[DD-RSH-CAM with spin-orbit coupling] Bi2SiO5 (bismuth metasilicate) in Cmc2_1: calculated DD-RSH-CAM Eg(min. direct) − Eg(fundamental) = 0.00 eV
[r²SCAN] (131) V3C surface in Cmcm: surface energy γ = 3.05 J/m^2
[r²SCAN] Bi2MgO6 (magnesium bismuthate) in Pnma: shear modulus G = 39 GPa, Young's modulus (Y) = 92 GPa
[r2SCAN+rVV10] Rb2Co3Ga13 in Pmma: bulk elastic modulus = 57 GPa
[r²SCAN] SrHf(AsO4)2 in C2/m: magnetic moment = 0.00 μB per atom
[r²SCAN] Hf2AsTe in P6_3/mmc: bulk elastic modulus = 106 GPa
[r2SCAN+D4] BiSb3Te6 in R-3m: magnetic moment = 0.00 μB per atom
[r²SCAN] Ni7GaO12 in R3: crystal density = 6.17 g/cm^3, energy relative to the most stable decomposition products = 15 meV per atom, E_coh = 4.66 eV/atom, electronic density of states at the Fermi level N(EF) = 0.28 per eV per atom